Simulation summary

At the HSE06 level, Ti substituting for Hf in Hf2CrB6 in P-31m (1 in 6) shows a density of states within about 0.4 eV of the Fermi level of 0.140 states/eV per atom, a spin polarisation near the Fermi level of 41.16 %, a net spin moment of the cell of 7.36 μB and a largest spin moment on one atom of 2.724 μB.
According to optB86b-vdW, a Sn dopant on an Al site (Sn_{Al}) in tetragonal La₆AlBi in P4/mmm (1-in-4 replacement) has a density of states within about 0.4 eV of the Fermi level of 1.264 states/eV per atom.
According to r2SCAN, cubic Sc₄Ge₃ in I-43d (remark: doubtful: the average over energy may be far from the value at the Fermi level itself, and can even change the other way) has a density of states within about 0.4 eV of the Fermi level of 0.482 states/eV per atom.
According to MS1, corundum-type vanadium(III) oxide has a density of states within about 0.4 eV of the Fermi level of 0.233 states/eV per atom, a spin polarisation near the Fermi level of 99.35 % and a largest spin moment on one atom of 1.898 μB. Experiment gives V2O3 (R-3c) an ordered moment of 1.2 μB (for V).